LuOF in P2_1/c, #14 was studied in r2SCAN, where its highest zone-centre vibration of the computed cell equals 638.1 cm⁻¹. ordered CsBa0.5Sr0.5Bi in P-4m2, #115 was studied in PBEsol, where its highest zone-centre vibration of the computed cell equals 121.3 cm⁻¹ and its energy of mixing from CsSrBi and CsBaBi in the P4/nmm structure equals 5.965 meV/atom. α-AlF3 in R-3c, #167 was studied in r2SCAN, where its highest zone-centre vibration of the computed cell equals 700.3 cm⁻¹. K2LiScI5Br in Cm was studied in PBEsol, where its highest zone-centre vibration of the computed cell equals 243.3 cm⁻¹ and its energy of mixing from K2LiScBr6 and K2LiScI6 in the I4/m structure equals 1.990 meV/atom.